DFT results

## Ag2SiSeTe2 (Cmc2_1, orthorhombic), biaxially strained by -0.8% in the (100) plane
PET-OMat-S+D3(BJ) (machine-learned potential) results
cell volume per atom: 27 Å³ per atom

## CoZn6Pd (P4/mmm), at 20 GPa
SCAN results
electronic density of states near the Fermi level (within about 0.2 eV): 0.435 states/eV per atom

## LiSb3O4Br2 (Amm2, orthorhombic)
GGA-PBEsol results
CBM effective mass: 0.55 m0

## CsNaTeSe (P3m1, trigonal)
r²SCAN results
remark: doubtful: two programs disagree under PBEsol
harmonic mean of the directional hole effective masses: 1.561 m0